First-principles data

## Al₃N₂P (I-4m2, #119), V_{P}⁰ defect, cell size N_atoms = 54
r2SCAN results
average nearest-neighbor outward relaxation at the defect site: -0.221 Å
largest displacement of a host atom: 0.353 Å

## CuGaBr₄ (I-4, #82), V_{Br}⁰ defect, cell size N_atoms = 30
HSE06 results
average nearest-neighbor outward relaxation at the defect site: 0.317 Å
largest displacement of a host atom: 0.773 Å

## La2Pt4Al3Si (P-4m2), neutral La vacancy, 30-atom cell
r2SCAN results
average nearest-neighbor outward relaxation at the defect site: -0.033 Å
largest displacement of a host atom: 0.149 Å

## CrNi₂ (I4/mmm, #139), V_{Ni}⁰ defect, cell size N_atoms = 27
r2SCAN results
average nearest-neighbor outward relaxation at the defect site: -0.021 Å
largest displacement of a host atom: 0.043 Å

## Co₅Ag₃ (P2/m, #10), V_{Co}⁰ defect (site 2 of 3), cell size N_atoms = 32
PBEsol results
average nearest-neighbor outward relaxation at the defect site: -0.007 Å
largest displacement of a host atom: 0.145 Å

## Fe₄PdNi₇ (P-1, #2), V_{Ni}⁰ defect (site 1 of 4), cell size N_atoms = 24
r2SCAN results
average nearest-neighbor outward relaxation at the defect site: -0.021 Å
largest displacement of a host atom: 0.125 Å

## Ge2Bi3SbTe8 (P1), neutral Ge-on-Te antisite (site 8 of 8), 28-atom cell
r2SCAN+rVV10 results
average nearest-neighbor outward relaxation at the defect site: -0.177 Å
largest displacement of a host atom: 0.469 Å

## Sc₂Rh₆B (Fm-3m, #225), V_{Sc}⁰ defect, cell size N_atoms = 36
r2SCAN results
average nearest-neighbor outward relaxation at the defect site: -0.044 Å
largest displacement of a host atom: 0.048 Å

## MgTiPd₁₄ (P4/mmm, #123), Mg_{Pd}⁰ defect (site 2 of 5), cell size N_atoms = 32
r2SCAN results
average nearest-neighbor outward relaxation at the defect site: -0.003 Å
largest displacement of a host atom: 0.013 Å

## RbKMgH4 (I4mm), neutral K-on-Rb antisite, 63-atom cell
PBEsol results
average nearest-neighbor outward relaxation at the defect site: -0.030 Å
largest displacement of a host atom: 0.051 Å

## Co₂PtNi (P4/mmm, #123), V_{Pt}⁰ defect, cell size N_atoms = 32
r2SCAN results
average nearest-neighbor outward relaxation at the defect site: -0.069 Å
largest displacement of a host atom: 0.073 Å

## ordered Cd₀.₅Hg₀.₅S₀.₅Se₀.₅ (Pmn2₁, #31), Hg_{Cd}⁰ defect, cell size N_atoms = 32
HSE06 results
average nearest-neighbor outward relaxation at the defect site: 0.012 Å
largest displacement of a host atom: 0.015 Å

## TiAgAl3 (R3m), neutral Al-on-Ti antisite, 35-atom cell
r2SCAN results
average nearest-neighbor outward relaxation at the defect site: 0.042 Å
largest displacement of a host atom: 0.075 Å

## BaGa3Si (I4mm), neutral Si vacancy, 45-atom cell
r2SCAN results
average nearest-neighbor outward relaxation at the defect site: -0.024 Å
largest displacement of a host atom: 0.099 Å

## ordered Mg₀.₃₇₅Cd₀.₂₅Zn₀.₃₇₅O (Pm, #6), V_{O}⁰ defect (site 5 of 8), cell size N_atoms = 32
r2SCAN results
average nearest-neighbor outward relaxation at the defect site: -0.093 Å
largest displacement of a host atom: 0.388 Å

## La₈IrPt₅ (I-4, #82), V_{La}⁰ defect (next to 3 Pt), cell size N_atoms = 28
r2SCAN results
average nearest-neighbor outward relaxation at the defect site: 0.281 Å
largest displacement of a host atom: 0.568 Å